First-principles data

Task: estimate the r2SCAN meta-GGA result for BaYCu2O5 in No. 123.
Answer: heat of formation -2.12 eV/atom

Task: estimate the HSE06 hybrid DFT result for Cs3RbMo2O8 in No. 164.
Answer: heat of formation -2.12 eV/atom

Task: estimate the r2SCANh result for ThNH in No. 216.
Answer: heat of formation -1.50 eV/atom

Q: What does DFT (PBE) give for rock-salt ScAs in Fm-3m?
A: The heat of formation is -1.38 eV/atom.
In experiments on it, the formation enthalpy is -268 kJ/mol (298 K).